Simulation summary

## orthorhombic ordered Cd0.5Hg0.5S0.5Se0.5 [P2221, No. 17], m/n superlattice, m = 1, n = 1
r²SCAN results
remark: doubtful: it includes the strain energy of another functional's geometry
heat of formation: -0.48 eV/atom

## ScSbSeTe2, sheet, two layers, parallel, Te over Te
PBE+D3(BJ) results
remark: doubtful
E_vac − E_F: 5.65 eV

## tetragonal Rb2KAuO [P4/mmm, No. 123]
SevenNet-l3i5 (machine-learned potential) results
heat of formation: -0.73 eV/atom

## orthorhombic Y3SiGeF [Pmm2, No. 25], m/n superlattice, m = 1, n = 1
PBE results
atomic volume: 23.8 Å³ per atom